Simulation summary

r2SCAN molecular dynamics predicts that one impact of a neutral 50 eV Ar atom on (0001) face of α-quartz SiO2 bearing 9.7 geminal Si–OH per nm², after 5.6 HF per nm² were added (θ = 0°, aim point 0.1 Å from the topmost Si atom, impact parameters 0.63 Å to O at 3.1 Å above the top and 0.63 Å to H at 2.6 Å above the top, T = 0 K) (remark: not checked against measurements; one trajectory, not a mean) has an exit angle of the H2O (loose before the impact) ejected from the front (from the normal) of 49 degrees, an exit angle of the O2H4 (stretched, or already in pieces) (from the loose H3O and H2O) ejected from the front (from the normal) of 21 degrees, a θf (scattered Ar, from normal) of 26 ° and a lab-frame scattering angle of reflected Ar w.r.t. its incident direction of 154 °.